Calculated properties

ScNi [Pm-3m], at 4 GPa
functional: PBEsol
B_0: 135 GPa

beta-lead fluoride
functional: PBEsol
B_0: 77 GPa
experimental value: bulk modulus 61.07 GPa (fluorite, single crystal, 300 K, adiabatic, ultrasonic pulse)

monoclinic Mg3BiAs [C2/m]
functional: PBEsol
B_0: 45 GPa

tetragonal Al2AsSb [P-4m2], -0.75% biaxial strain in the (001) plane
functional: PBEsol
B_0: 64 GPa